First-principles data

When amorphous In0.17Ge0.4Te0.43 is calculated with r2SCAN with HSE06's shift (remark: a learned potential made the glass), the real part of the refractive index at 1550 nm is 4.828.
When amorphous As0.46Te0.19Se0.19S0.16 is calculated with r2SCAN with HSE06's shift (remark: a learned potential made the glass), the real part of the refractive index at 1550 nm is 3.121.
We ran r2SCAN with HSE06's shift on amorphous Ge5Se81S14 (remark: a learned potential made the glass) and found that its real part of the refractive index at 1550 nm is 2.549.
When amorphous As21Ge17Te62 is calculated with r2SCAN with HSE06's shift (remark: a learned potential made the glass), the real part of the refractive index at 1550 nm is 4.319.